DFT results

compound & symmetry & case & functional & remark & surface energy [J/m²] \\
\hline
Bi8CuIn3Nb4O28 & P1 & (10-1) surface & r2SCAN & may be polar & 0.8 \\
tetragonal La₄Ni₃O₁₀ (103) surface & - & - & r2SCAN & - & 1.4 \\
Bi2Se & P-3m1 & (10-13) surface & r2SCAN+rVV10 & - & 0.4 \\
C15 CaPt2 & Fd-3m & (111) surface & r2SCAN+rVV10 & - & 1.7 \\